Computed values

formula  symmetry  case  theory  result
Ti5Si3 (pentatitanium trisilicide)  P6_3/mcm  migration of the Cr interstitial  DFT (r2SCAN)  Cr magnetic moment at the saddle point 1.44 Bohr magnetons; V_rel (saddle point) 12.3 Å^3; minimum Cr-Ti distance at the transition state 2.27 angstrom
TiSi2 (titanium disilicide)  Cmcm  Cr diffusion via vacancies, substituting for Ti, with an Ti vacancy partner, cell setting a < c < b  PBEsol on r²SCAN geometries  magnetic moment of Cr in the lowest-energy state 0 Bohr magnetons
NiAl (nickel monoaluminide)  Pm-3m  Cr dopant on a Ni site  optB86b-vdW on r²SCAN geometries  μ(Cr) 2.31 Bohr magnetons